Computed values

Task: estimate the PBEsol with a finer k-mesh on r²SCAN+rVV10 geometries result for a shorted capacitor of tetragonal (P4mm) BaTiO3 (001) between Ir(001) electrodes (16 cation planes thick, ending in TiO2 below and BaO above, fcc Ir strained to fit the film, abrupt single-domain model, at the top electrode) (remark: the same calculation in r2SCAN+rVV10 missed its lab check; carriers spilled into the film in r2SCAN+rVV10, so barriers and fields reflect a pinned band edge, not the interface; includes any change in the interface's bonding).
Answer: switching-induced shift of the electron injection barrier (P away from minus toward the electrode) -0.85 eV

Task: estimate the LDA on r²SCAN+rVV10 geometries result for the TiN/o-Hf$_{0.5}$Zr$_{0.5}$O$_2$/TiN stack in short circuit ((001)-oriented Pca2_1 film, Ti-terminated (111) electrodes) (8 cation planes thick, ordered alloy, rock-salt TiN strained to fit the film, abrupt single-domain model, polarization counted from cubic fluorite, with 1/6 O added for each outermost cation at its top interface, at the top electrode) (remark: the same calculation in r2SCAN+rVV10 missed its lab check; sensitive to spin; includes any change in the interface's bonding).
Answer: switching-induced shift of the electron injection barrier (P away from minus toward the electrode) -0.08 eV

Q: What does spin-polarized r²SCAN+rVV10 on geometries relaxed without spin give for the WN/o-ZrO$_2$/WN stack in short circuit ((001)-oriented Pca2_1 film, W-terminated (0001) electrodes) (8 cation layers thick, NiAs-type WN strained to match the film, abrupt interfaces, single domain, polarization referenced to cubic fluorite) (remark: the same calculation in r2SCAN+rVV10 missed its lab check; the electrode is strained by up to 6.8%; includes any change in the interface's bonding)?
A: The switching-induced shift of the electron injection barrier (P away from minus toward the electrode) is 0.06 eV.

Q: What does TASK on r²SCAN+rVV10 geometries give for a short-circuited Ir(001)/KNbO$_3$(001)/Ir(001) capacitor with a tetragonal P4mm film (17 cation planes thick, ending in KO, fcc Ir strained to fit the film, abrupt single-domain model) (remark: the same calculation in r2SCAN+rVV10 missed its lab check; carriers spilled into the film in r2SCAN+rVV10, so barriers and fields reflect a pinned band edge, not the interface; includes any change in the interface's bonding)?
A: The switching-induced shift of the electron injection barrier (P away from minus toward the electrode) is 0.62 eV.

Q: What does PBEsol on r²SCAN+rVV10 geometries give for a short-circuited Mo(110)/Hf$_{0.5}$Zr$_{0.5}$O$_2$(001)/Mo(110) capacitor with a polar Pca2_1 film (10 cation layers thick, ordered alloy, bcc Mo strained to match the film, abrupt interfaces, single domain, polarization referenced to cubic fluorite) (remark: the same calculation in r2SCAN+rVV10 missed its lab check; includes any change in the interface's bonding)?
A: The switching-induced shift of the electron injection barrier (P away from minus toward the electrode) is 0.19 eV.

Task: estimate the PBEsol with a finer k-mesh on r²SCAN+rVV10 geometries result for a short-circuited Ru(0001)/Hf$_{0.5}$Zr$_{0.5}$O$_2$(111)/Ru(0001) capacitor with a polar Pca2_1 film (6 cation planes thick, ordered alloy, hcp Ru strained to fit the film, abrupt single-domain model, polarization counted from cubic fluorite, with 1/2 O removed and 1/2 N added for each outermost cation at its top interface, at the top electrode) (remark: the same calculation in r2SCAN+rVV10 missed its lab check; includes any change in the interface's bonding).
Answer: switching-induced shift of the electron injection barrier (P away from minus toward the electrode) 0.04 eV

Q: What does PBEsol with a finer k-mesh on r²SCAN+rVV10 geometries give for a (001)-oriented ferroelectric KNbO$_3$ film (P4mm) sandwiched between short-circuited nickel-terminated NiAl(001) electrodes (17-cation-layer film, KO termination, CsCl-structured NiAl strained to the film lattice, abrupt monodomain model) (remark: the same calculation in r2SCAN+rVV10 missed its lab check; a band edge is near the Fermi level in r2SCAN+rVV10, so carriers may spill into the film; includes any change in the interface's bonding)?
A: The switching-induced shift of the electron injection barrier (P away from minus toward the electrode) is 0.67 eV.

Task: estimate the TASK on r²SCAN+rVV10 geometries result for a short-circuited W(110)/Hf$_{0.5}$Zr$_{0.5}$O$_2$(001)/W(110) capacitor with a polar Pca2_1 film (single-domain ordered alloy film of 8 cation planes at a biaxial strain of +2%, atomically sharp contacts to bcc tungsten strained to match it, polarization with respect to the cubic fluorite phase) (remark: the same calculation in r2SCAN+rVV10 missed its lab check; includes any change in the interface's bonding).
Answer: switching-induced shift of the electron injection barrier (P away from minus toward the electrode) -0.39 eV